formula	space group	functional	DOS at the Fermi level [per eV per atom]
Ac$_2$MgRhO$_6$	P2$_1$/c, no. 14	r2SCAN meta-GGA	0.17
La$_2$ScAu$_3$Ge$_4$	P$\bar{4}$m2, no. 115	r2SCAN meta-GGA	0.23